{"compound": "Zr2Ag3Ge", "space_group": "Pmm2", "system": "on the lattice of Zr2Zn3Ge", "method": "r2SCAN meta-GGA", "remark": "without LO-TO splitting", "ω_max(Γ) [cm^-1]": 313}
{"compound": "Au2GaSb", "space_group": "R-3m, #166", "method": "r2SCAN meta-GGA", "volume [A^3/atom]": 20.9}